At the HSE06 level, monoclinic Ca$_3$MoO$_5$ in C2/m shows an energy of formation of -2.65 eV per atom.
According to r2SCAN+rVV10, orthorhombic Ba$_2$OSiSr in Pnma has a net moment of 0.00 μB per atom.
At the r2SCAN level, Nd2CuRhO6 in P21/c shows an energy of formation of -2.29 eV per atom.
At the r2SCAN level, orthorhombic CaMnN$_3$Ti in Pmmn shows a largest atomic moment of 3.24 μB, a magnetisation of 0.00 T, a size of the spin polarisation at Fermi level of 0.00 % and a lead of parallel spins over the best other order of -214 meV per magnetic atom.
According to r2SCAN, monoclinic Si$_3$Sn in C2 has an energy of formation of 0.05 eV per atom.
At the r2SCAN+rVV10 level, Zn3SnSe5 in P63/mmc shows a volume of 24.2 Å³ per atom.
At the r2SCAN level, rhombohedral Al$_3$CaP$_3$ in R3m shows a volume of 21.2 Å³ per atom.
At the r2SCAN+U level, orthorhombic Fe$_3$K$_2$O$_4$ in Ibam shows a largest atomic moment of 3.21 μB, a magnetisation of 0.00 T and a lead of parallel spins over the best other order of -90 meV per magnetic atom.
At the PET-MAD, harmonic, on a structure that the potential relaxed and DFT didn't level, rhombohedral GaO$_6$Sc$_2$Ti in R$\bar{3}$ shows a lowest optical phonon at Γ (negative if imaginary) by a learned potential of 90 cm⁻¹, a highest phonon at Γ without the LO shift by a learned potential of 770 cm⁻¹, a lowest phonon among the waves that double the cell (negative if imaginary) by a learned potential of 36 cm⁻¹, a most imaginary phonon (negative, or 0 if there is none) by a learned potential of 0 cm⁻¹, a top of the phonon spectrum by a learned potential of 770 cm⁻¹ and a mean phonon frequency by a learned potential of 372 cm⁻¹.
According to r2SCAN, LaHfFe2 in Pmm2 (remark: the magnetic order is undecided) has a largest atomic moment of 2.71 μB, a magnetisation of 0.00 T, a size of the spin polarisation at Fermi level of 0.00 % and a lead of parallel spins over the best other order of 0.0 meV per magnetic atom.
According to r2SCAN+U, Cu3Re4O12 in Im-3 has a bulk modulus of 243 GPa.
According to PBEsol, the (213) facet of tetragonal Al$_2$MnRh in I4/mmm has a work function of 4.39 eV.
At the r2SCAN with spin-orbit coupling, self-consistent level, tetragonal GaMn$_5$Os$_2$ in P$\bar{4}$m2 shows a self-consistent anisotropy constant K in r2SCAN of 13.62 MJ/m³ and a self-consistent anisotropy energy per magnetic atom in r2SCAN of 1.876 meV.
At the G0W0 with the Bethe-Salpeter equation (from r2SCAN) level, orthorhombic BeC$_2$CaO$_6$ in C222$_1$ shows an energy of the lowest direct exciton by G0W0 and the Bethe-Salpeter equation of 6.85 eV and a calculated binding energy of the exciton that the optical gap counts of 2.24 eV.
According to rev-vdW-DF2, NbMoO3BrF4 in P-1 has an energy of formation of -2.44 eV per atom.
At the r2SCAN level, ZrAl3-type Pd$_3$Tl shows a shear modulus of 46 GPa and a Young's modulus of 126 GPa.
According to HSE06, tetragonal As$_2$Ba$_3$Mn$_2$Te$_2$ in I4/mmm has an energy of formation of -1.38 eV per atom.
According to r2SCAN, Si3BN5 in P-62c has a volume of 10.1 Å³ per atom.
At the HSE06 level, monoclinic Cl$_9$Cu$_2$Rb$_3$ in C2/c (remark: the magnetic order is undecided) shows a net moment of 0.00 μB per atom.
According to r2SCAN, Ca7B2 in C2/m has a net moment of 0.00 μB per atom.
At the r2SCAN level, triclinic Ru$_2$SrTe$_5$ in P$\bar{1}$ shows a volume of 30.1 Å³ per atom.
According to r2SCAN, the (01-15) surface of NbCr2C2 in R-3m has a surface energy of 1.73 J/m².
According to r2SCAN, Mn3Fe5B4 in Cmmm has a density of 7.23 g/cm³, an energy above competing phases of 61 meV/atom, a cohesive energy of 5.05 eV/atom and a states at Fermi level of 0.54 per eV per atom.
At the r2SCAN level, triclinic GdO$_4$Zr in P1 shows an energy of formation of -3.35 eV per atom.
At the r2SCAN+rVV10 level, Mn<sub>2</sub>CN<sub>2</sub>S<sub>2</sub> in C2/m shows a volume of 15.0 Å³ per atom.
At the r2SCAN level, monoclinic O$_5$Sc$_2$Zn$_2$ in P2$_1$/c shows an energy of formation of -2.83 eV per atom.
According to r2SCAN+rVV10, orthorhombic BiO$_4$Pb$_2$Tl in Pmn2$_1$ has a bulk modulus of 27 GPa.
According to HSE06, BaV2O2F8 in P6 (no spin) has a volume of 21.7 Å³ per atom.
At the r2SCAN+rVV10 level, TaSbO5 in P-1 (no spin) shows an energy of formation of -2.34 eV per atom.
At the PBEsol level, the (221) facet of tetragonal CoPd$_2$Ti in P4/mmm shows a surface energy of 2.36 J/m².
According to r2SCAN, orthorhombic PV$_2$ in Pnma has a net moment of 0.00 μB per atom.
According to r2SCAN, TbMn4Fe8 in Fmm2 (remark: 4f moments left out) has a net moment of 1.48 μB per atom.